{"formula": "Hg4Se3S", "sg": "P-43m", "xc": "Stillinger-Weber (force field)", "ΔE_mix vs. F-43m HgS and F-43m HgSe [meV/atom]": 2.590}
{"formula": "Hg4SeS3", "sg": "P-43m", "xc": "DFT (PBE)", "ΔE_mix vs. F-43m HgS and F-43m HgSe [meV/atom]": 3.909}